Crystal & Theory & Shortest distance across [Å] & Interface dipole [eV] \\
\hline
cubic PbS (100) with a cubic VN (100) overlayer, fit 2 & r2SCAN+rVV10 & 2.98 & -0.0425 \\